{"compound": "ordered W0.5Mo0.5O2", "space_group": "P-6m2", "system": "Bi_W, 1 in 4", "method": "PBEsol", "remark": "doubtful", "net spin magnetisation per cell [μ_B]": 0.312, "maximum local spin moment [μ_B]": 0.026}
{"compound": "Co3IrSi4", "space_group": "R3", "system": "Ga_Si (next to 6 Co, 1 Ir and 6 Si), 1 in 16", "method": "PBE", "remark": "doubtful", "net spin magnetisation per cell [μ_B]": 0.290, "maximum local spin moment [μ_B]": 0.040}
{"compound": "ordered GaTe0.25Se0.75", "space_group": "P3m1", "system": "Cl_Se (site 2 of 3), 1 in 12", "method": "PBE+D3(BJ)", "remark": "doubtful", "net spin magnetisation per cell [μ_B]": 0.111, "maximum local spin moment [μ_B]": 0.009}
{"compound": "NiO", "space_group": "R-3m", "system": "neutral O_i, 28-atom cell", "method": "vdW-DF-cx", "net spin magnetisation per cell [μ_B]": 0.000, "maximum local spin moment [μ_B]": 1.226}
{"compound": "2H-PbI2", "system": "neutral Va_I, under -3% of biaxial strain in the (0001) plane, 27-atom cell", "method": "PBE0@PBE", "net spin magnetisation per cell [μ_B]": 1, "maximum local spin moment [μ_B]": 0.066}
{"compound": "Si2GeN4", "space_group": "P1", "system": "neutral Va_N (site 8 of 16), 28-atom cell", "method": "LAK", "net spin magnetisation per cell [μ_B]": 1, "maximum local spin moment [μ_B]": 0.176}
{"compound": "Mo4S7Se", "space_group": "P3m1", "system": "neutral Mo vacancy (site 1 of 4), 48-atom cell", "method": "PBE+D3(BJ)", "remark": "doubtful: the moment doesn't fit the electron count, so bands are partly filled on this k-mesh", "net spin magnetisation per cell [μ_B]": 1.874, "maximum local spin moment [μ_B]": 0.191}
{"compound": "InAl2P2As", "space_group": "P3m1", "system": "Sn_In, 1 in 4", "method": "PBEsol", "remark": "doubtful", "net spin magnetisation per cell [μ_B]": 0.441, "maximum local spin moment [μ_B]": 0.064}
{"compound": "O3-NaScO2", "system": "neutral Va_Sc, 28-atom cell", "method": "PBE", "net spin magnetisation per cell [μ_B]": 3, "maximum local spin moment [μ_B]": 0.222}
{"compound": "calcite CaCO3", "system": "neutral Va_C, 40-atom cell", "method": "r²SCAN", "net spin magnetisation per cell [μ_B]": 3.997, "maximum local spin moment [μ_B]": 1.095}
{"compound": "YSc5In2N8", "space_group": "R3m", "system": "C_N (site 7 of 8), 1 in 24", "method": "r2SCAN+D3(BJ)-ATM", "remark": "doubtful: the moment doesn't fit the electron count, so bands are partly filled on this k-mesh", "net spin magnetisation per cell [μ_B]": 0.537, "maximum local spin moment [μ_B]": 0.139}
{"compound": "ZrTiS4", "space_group": "P-3m1", "system": "neutral Zr vacancy, 24-atom cell", "method": "PBE+D3(BJ)", "remark": "doubtful: the moment doesn't fit the electron count, so bands are partly filled on this k-mesh", "net spin magnetisation per cell [μ_B]": 2.16, "maximum local spin moment [μ_B]": 0.255}
{"compound": "ordered In0.5Al0.5N", "space_group": "P3m1", "system": "neutral Va_N (site 5 of 6), 36-atom cell", "method": "PBEsol", "remark": "doubtful", "net spin magnetisation per cell [μ_B]": 0.124, "maximum local spin moment [μ_B]": 0.006}
{"compound": "WMo3Te8", "space_group": "P-6m2", "system": "neutral Te vacancy (site 4 of 4), 36-atom cell", "method": "PBE", "net spin magnetisation per cell [μ_B]": 1.981, "maximum local spin moment [μ_B]": 0.612}
{"compound": "MgZn3O4", "space_group": "P3m1", "system": "neutral Zn vacancy (site 3 of 3), 32-atom cell", "method": "HSE06", "net spin magnetisation per cell [μ_B]": 2, "maximum local spin moment [μ_B]": 0.458}
{"compound": "Sc3InN4", "space_group": "R-3m", "system": "C substituting for N (next to 3 In and 3 Sc), 1 in 16", "method": "AM05", "remark": "doubtful", "net spin magnetisation per cell [μ_B]": 0.151, "maximum local spin moment [μ_B]": 0.031}
{"compound": "ordered AlP0.2As0.8", "space_group": "Cm", "system": "neutral Va_As (site 1 of 4), 30-atom cell", "method": "LDA", "remark": "doubtful", "net spin magnetisation per cell [μ_B]": 0.317, "maximum local spin moment [μ_B]": 0.026}
{"compound": "wolframite-type NiWO4", "system": "neutral W_Ni, 24-atom cell", "method": "PBEsol", "remark": "not the ground state; doubtful: the moment doesn't fit the electron count, so bands are partly filled on this k-mesh", "net spin magnetisation per cell [μ_B]": 2.471, "maximum local spin moment [μ_B]": 1.228}
{"compound": "ordered In0.5Ga0.5Se", "space_group": "P-3m1", "system": "Fe_Ga, under -1.2% of biaxial strain in the (0001) plane, 25% Fe", "method": "PBE+D3(BJ)", "remark": "doubtful: the moment doesn't fit the electron count, so bands are partly filled on this k-mesh", "net spin magnetisation per cell [μ_B]": 1.969, "maximum local spin moment [μ_B]": 1.707}
{"compound": "Nb2O5", "space_group": "Pbam", "system": "N_O (site 3 of 3), 1 in 20", "method": "PBE", "net spin magnetisation per cell [μ_B]": 1, "maximum local spin moment [μ_B]": 0.622}
{"compound": "MoSeTe", "space_group": "P3m1", "system": "neutral Va_Se (site 1 of 4), 36-atom cell", "method": "rev-vdW-DF2", "remark": "doubtful", "net spin magnetisation per cell [μ_B]": 0.130, "maximum local spin moment [μ_B]": 0.036}
{"compound": "AlBN2", "space_group": "P3m1", "system": "Pb_Al, 1 in 9", "method": "r²SCAN", "net spin magnetisation per cell [μ_B]": 1, "maximum local spin moment [μ_B]": 0.290}
{"compound": "Sn3ZnO4", "space_group": "Pmm2", "system": "Cl_O (next to 2 Zn), 1 in 16", "method": "LDA", "remark": "doubtful", "net spin magnetisation per cell [μ_B]": 0.000, "maximum local spin moment [μ_B]": 0.000}
{"compound": "Mo2S3Te", "space_group": "P3m1", "system": "neutral S vacancy (site 2 of 3), 24-atom cell", "method": "r2SCAN+rVV10", "remark": "doubtful", "net spin magnetisation per cell [μ_B]": 0.125, "maximum local spin moment [μ_B]": 0.038}
{"compound": "Sn3Si5Ge8", "space_group": "P1", "system": "neutral Sn vacancy (site 2 of 3), 32-atom cell", "method": "HSEsol", "net spin magnetisation per cell [μ_B]": 0.047, "maximum local spin moment [μ_B]": 0.008}
{"compound": "LiMgVO4", "space_group": "Cmcm", "system": "N substituting for O (4-fold site), 1 in 16", "method": "PBE", "net spin magnetisation per cell [μ_B]": 0.998, "maximum local spin moment [μ_B]": 0.498}
{"compound": "SiP", "system": "neutral Si_P (site 1 of 3) in a sheet, 36-atom cell", "method": "r²SCAN", "net spin magnetisation per cell [μ_B]": 1, "maximum local spin moment [μ_B]": 0.263}
{"compound": "In2Ga3AlN6", "space_group": "P3m1", "system": "Pb substituting for In (site 2 of 2), 1 in 8", "method": "PBEsol", "remark": "doubtful", "net spin magnetisation per cell [μ_B]": 0.125, "maximum local spin moment [μ_B]": 0.030}
{"compound": "Au3TaS2Te2", "space_group": "Cmm2", "system": "Br_S, under -0.8% of biaxial strain in the (010) plane (on the ordered crystal's own axes), 1 in 8", "method": "PBE", "remark": "doubtful: the moment doesn't fit the electron count, so bands are partly filled on this k-mesh", "net spin magnetisation per cell [μ_B]": 0.750, "maximum local spin moment [μ_B]": 0.298}
{"compound": "Sc2BiO4Cl", "space_group": "P4/mmm", "system": "P_O, 25% P", "method": "PBEsol", "remark": "doubtful", "net spin magnetisation per cell [μ_B]": 0.500, "maximum local spin moment [μ_B]": 0.160}
{"compound": "rhombohedral CrBr3", "system": "neutral Va_Cr, 32-atom cell", "method": "r2SCAN+rVV10", "net spin magnetisation per cell [μ_B]": 18, "maximum local spin moment [μ_B]": 3.031}
{"compound": "MgZn5O6", "space_group": "P3m1", "system": "neutral Va_Zn (site 5 of 5), 36-atom cell", "method": "PBEsol+D3(BJ)", "remark": "doubtful: the moment doesn't fit the electron count, so bands are partly filled on this k-mesh", "net spin magnetisation per cell [μ_B]": 1.745, "maximum local spin moment [μ_B]": 0.380}